crystal  system  method  remark  Eb per interface [meV/Å^2]
5-layer MoS2 with stacking sequence (AbA)(BcB)(CbC)(BcB)(CbC)  sites lettered from the bottom, anions in capitals  rev-vdW-DF2  not checked against measurements; this method probably binds layers somewhat too strongly  22.74